Simulation summary

According to r2SCAN, palladium selenide (PdSe) [F-43m] (remark: doubtful: it includes the strain energy of another functional's geometry) has a relative total energy (P42/m phase taken as zero) of 279.5 meV/atom.